Calculations on AuCuGa₂TeSe₃ [Cm] with r2SCAN+SOC yield an enthalpy of formation of -0.4 eV/atom. With DFT (PBEsol), we obtain for MoIrPt [I4mm] an enthalpy of formation of -0.3 eV/atom. With r2SCAN+SOC, we obtain for Zr₃Te [Pm3̄m] an enthalpy of formation of -0.4 eV/atom. With RPA@r2SCAN, we obtain for half-Heusler ZrCoSb an enthalpy of formation of -0.8 eV/atom.